First-principles data

DFT (r2SCAN) gives perovskite barium zirconium sulfide an E_form of -2.14 eV per atom.
r2SCAN+U predicts that FeSc3O6 (space group P-6m2) has a mass per unit volume of 4.02 g cm⁻³ and a formation energy with respect to competing phases of 137 meV per atom.
r2SCAN+rVV10 predicts that the Tl2In2Se3 (11-1) surface (space group P21/c) (remark: perhaps lowered by a distortion) has a surface energy per unit area of 0.50 J/m^2.
DFT (r2SCAN) gives the Cr2CN (10-11) surface (space group P63/mmc) a surface energy per unit area of 2.00 J/m^2.
hybrid DFT (HSE06) predicts that Cs2Cd3Te4 (space group Ibam) has a theoretical min. direct gap of 2.49 eV and a bandgap calculated with spin–orbit coupling (SOC) of 2.24 eV. Experiment gives Cs2Cd3Te4 (Ibam) a band gap of 2.45 eV (direct) and a band gap of 2.45 eV (single crystal, direct, undoped).
DFT (PBEsol) predicts that Hf5Nb3 (space group Pmma) has an E_form of 0.01 eV per atom.
DFT (r2SCAN) gives Mo5N4 (space group Cm) a theoretical Eg of 0.00 eV.
hybrid DFT (HSE06) predicts that NaCuNi3O8 (space group R-3m) has an E_form of -0.82 eV per atom.
r2SCAN+rVV10 predicts that Ir2VO7 (space group P21/c) has a formation energy with respect to competing phases of 23 meV per atom, a cohesive energy of 5.46 eV per atom and an electronic DOS g(EF) of 0.33 per eV per atom.
DFT (r2SCAN) predicts that Cu2ZnAs2S3 (space group Amm2) has an incompressibility of 75 GPa.
hybrid DFT (HSE06) gives chromium(II) oxide (space group P42/mmc) a total magnetic moment per atom of 0.00 Bohr magnetons per atom.
r2SCAN+rVV10 gives CaHg3As6O18Br2 (space group P-1) a shear modulus μ of 34 GPa and a modulus of elasticity in tension of 91 GPa.